Simulation summary

With ωB97M-V/SMD//B3LYP-D4 with 12 explicit outer waters, we obtain for C2H3N3 binding to [Pt(C2H3N3)(H2O)3]²⁺ in water (giving [Pt(C2H3N3)2(H2O)2]²⁺ + H2O) (ligand, in any protonation state: 1,2,4-triazole) (remark: this method missed its lab check; the method's mean absolute error on like measurements is 2.5 log units; a structure keeps a stray imaginary mode) a common logarithm of the equilibrium binding constant at 25 °C of 10.5 and a ΔG° of reaction at 25 °C of -59.9 kJ mol⁻¹.